HSE predicts that InTaN$_2$ (space group No. 33) has a calculated E$_g$ of 2.76 eV.